Within r²SCAN+rVV10, the band of the O-H stretch of weakly hydrogen-bonded OH bonded to Hf and Si (one mode per cell) at the reacting site after the step Ta-O-H* + HfCl4 → Ta-O-HfCl3* + HCl (earlier: TaCl5 binds at O-H and loses Cl as HCl, then H2O replaces the grafted group's Cl with OH, releasing HCl (four times)) on SiO$_2$(101) (α-cristobalite, 4.9 single silanols/nm²) (slab model with a cell area of 1.6 nm²) (remark: the product may have lower forms) is found to have a d$_{avg}$ of the bonds involved in the stretching mode of 0.975 Å, an interatomic force constant along the bond axis, from the Cartesian Hessian of 43.3 eV/Å² and a hydrogen-bonding distance r(H···Cl) of 2.35 Å.